Within HISS, a regular Si atom (as a self-trapping site) near the interface of amorphous SiO2 on amorphous InGaZnO4 (0.4 Å into the amorphous SiO2 from interface 2, at a site bonded to 4 O, Fermi level at the VBM of amorphous InGaZnO4) (remark: one site in one model; not checked against measurements) is found to have an E<sub>f</sub>(0) vs. as-built neutral site of 0.00 eV. The band of the antisymmetric C-H stretch of CH2 bonded to C and Zn (mixed with the antisymmetric C-H stretch of CH3 bonded to C; one mode per cell) at the reacting site before the step ZnEt* → Zn* + Et* (earlier: ZnEt2 dissociates at its bond to Et) on clean Ir(111) (1.0 nm² per periodic cell) was studied in rev-vdW-DF2, where its mean length of the bonds involved in the stretch equals 1.103 Å. a parallel heterobilayer of MgCl<sub>2</sub> on PtSe<sub>2</sub> in the stacking midway between AbC AbC and AbC BcA (registry given bottom first, anions in caps, strained to a shared lattice constant a) was studied in HSE06-D3(BJ) on r2SCAN+rVV10 geometries (remark: not checked against measurements), where its potential step (top vacuum minus bottom vacuum) equals 124.3 mV. Within PBEsol on HSE06 geometries, a Zn–Li defect pair (Zn<sub>Al</sub>–Li<sub>Al</sub>) in AlN (charge 0, spin 3/2, about Cs symmetry, nucleus: Li with 4 N at 1.96 to 2.13 Å, part of the defect, 2.13 Å from the atom with the most spin) is found to have an a<sub>iso</sub>(⁷Li) of -4.83 MHz, a lithium-7 axial hyperfine parameter (A∥ − a<sub>iso</sub>)/2 of -0.91 MHz, a nuclear quadrupole coupling constant of lithium-7 of 0.09 MHz and a spin density integrated over the atom's Voronoi cell of 0.088 electrons. Cr on C's site in 4H-SiC (space group P63mc) (4H polytype, quasi-cubic (k) C site, neutral, 2 unpaired electrons, Cr relaxed off the site, like an interstitial beside a vacancy, averaged over directions) was studied in HSE06 (partly with r2SCAN force constants) + T-matrix and Boltzmann transport (remark: the same calculation in r2SCAN missed its lab check; leaves out scattering by the defect's spin or reorientation; from a small supercell, whose images affect the defect strongly), where its defect density threshold for 10% suppression of κ<sub>ph</sub> at room temperature equals 1.8e+18 cm⁻³ and its defect density threshold for 50% suppression of κ<sub>ph</sub> at room temperature equals 3.4e+19 cm⁻³. the elementary step Al(C<sub>2</sub>H<sub>5</sub>)Br* → AlBr* + C<sub>2</sub>H<sub>5</sub>* on the Al-terminated D0₂₃-ZrAl<sub>3</sub>(110) slab was studied in r2SCAN+rVV10//rev-vdW-DF2 (remark: this method puts whole depositions too far uphill), where its reaction energy for separately adsorbed reactants and products equals 0.38 eV. Within r2SCAN+rVV10, one Sc atom on free-standing single-layer h-BN with an SW (55-77) defect (remark: not checked against measurements; a trap on the path costs more to leave; from below, a trap on the path costs more to leave; the highest hop lies on one face, not in the crossing) is found to have a top-to-bottom penetration barrier (E<sub>b</sub>) from the as-landed adsorbed state of 3.60 eV and an E<sub>a</sub> for penetration of the sheet from below, from the landing site of 0.39 eV. Within r2SCAN on r2SCAN+rVV10 geometries, a C atom (bonded to 3 H and N) of intact adsorbed HNEtMe on bare α-Al2O3(0001) (coverage 0.73 per nm²) is found to have a ground-state Bader charge of C of 0.24 e, a q<sub>Bader</sub>(C) with the core hole (hole charge included) of -0.80 e and a Bader electron gain ΔN of the adsorbate in response to core ionization (overestimates the transferred charge) of 0.08. A Ga atom (bonded to 4 O; 3.74 Å from the defect) at an O vacancy with one H 3.0 Å away (charge -1; as H on metal; the missing O was bonded to 2 Ga and 2 Zn; the metals nearest to the vacant site are Ga at 1.1 Å, Ga at 1.7 Å, Zn at 2.5 Å, Ga at 3.2 Å and Zn at 3.4 Å) in amorphous Ga-Zn oxide (Ga:Zn = 2:1) was studied in LAK on r2SCAN geometries (remark: such values missed their lab check; a learned potential made the glass; metals trap two of the electrons; includes a lasting rearrangement of the glass), where its quadrupole interaction constant C_Q of the ⁷¹Ga nucleus equals -18.7 MHz. A Cl atom (bonded to N of the surface) of reacted Cl2 (split into Cl (on Hf) and Cl (on N)) on aminated monoclinic HfO<sub>2</sub>(001) with 3.8 × 10¹⁴ cm⁻² bridging NH<sub>2</sub> and 3.8 × 10¹⁴ cm⁻² bridging OH (adsorbate coverage of 0.95 per nm²) was studied in HSE06 ΔSCF on r2SCAN+rVV10 geometries (remark: not checked against measurements; the surface is metastable, as it has a lower form; other products may be lower; less sure, as electrons probably drifted into a level that the hole pulls down), where its Cl 2p3/2 binding energy minus that of Cl bonded to Cl in gaseous Cl<sub>2</sub> equals -3.43 eV. CH4 adsorbed on fluorinated bixbyite In2O3(111), with 10.1 F per nm² (coverage 0.56 per nm², intact) was studied in r2SCAN+rVV10 (remark: one of several forms of this termination), where its adsorbate net charge from Bader analysis equals 0.04 e and its VL shift upon adsorption equals -0.13 eV. Within DFT (r2SCAN), the 12 O atoms (those within 4 Å of the defect) at interstitial H (charge -1; as H on metal; nearest metals Zn at 1.7 Å, In at 2.0 Å, Zn at 2.7 Å, In at 2.8 Å and Zn at 2.9 Å) in non-crystalline In-Zn oxide of metal composition In:Zn = 1:2 (remark: not checked against measurements; a learned potential made the glass; usually not the lowest form at this charge; includes a lasting rearrangement of the glass; without the cell's charged background, about 0.2 eV higher per unit of positive charge) is found to have an initial-state ⟨E<sub>B</sub>(defect) − E<sub>B</sub>(no defect)⟩ for the O 1s level of the same atoms of 0.03 eV. Within r2SCAN on HSE06 geometries, a K–C defect pair (K<sub>i</sub>–C<sub>Si</sub>) in alpha-quartz SiO<sub>2</sub> (space group P3<sub>2</sub>21) (charge 0, spin 1/2, about C1 symmetry, nucleus: Si with 4 O at 1.59 to 1.64 Å, 2.74 Å from the atom with the most spin) is found to have a spin density integrated over the atom's Voronoi cell of 0.004 electrons. Within DFT (r2SCAN), a Si–Na defect pair (Si<sub>Zn</sub>–Na<sub>Zn</sub>) in ZnO (charge +1, C1 symmetry, local vibrational mode: the 3rd highest of 4) (remark: its lab check passed, but had no case like this) is found to have an isotopic shift Δν in the harmonic approximation (³⁰Si relative to ²⁸Si at the Si atom of the defect) of -12.0 cm^-1. The etch step (*Si)(*SiH)2SiH + H2O2(g) → (*Si)(*SiH)SiH(OH) + *SiH(OH) (H2O2 breaking the Si-Si chain bond) on H-covered Si(110) with one adatom bound to each topmost Si (A<sub>cell</sub> = 1.25 nm²) was studied in r2SCAN+rVV10 (remark: its k-points omit Γ, so the gap may be too wide), where its highest occupied level of the slab relative to the vacuum level before reaction equals -5.31 eV, its lowest unoccupied level of the slab relative to the vacuum level before reaction equals -3.23 eV, its E<sub>HOMO</sub> − E<sub>vac</sub> of the slab (after the step, any gaseous product desorbed) equals -5.28 eV and its E<sub>LUMO</sub> of the reacted slab (E<sub>vac</sub> = 0, any gas product removed) equals -3.23 eV. Within HSEsol, Al on Sn's site next to Nb on Sn's site in rutile SnO2 (space group P42/mnm) (in its lowest form at each charge) (remark: not checked against measurements) is found to have a trap level E<sub>t</sub> − E<sub>v</sub> (+/0) of 0.30 eV, a shift per unit pressure of the (+1/0) defect level measured from the valence band edge, E<sub>T</sub> − E<sub>V</sub> of -6 meV/GPa and a pressure coefficient of the (+1/0) transition level relative to the conduction band, as depth below the CBM of 59 meV/GPa.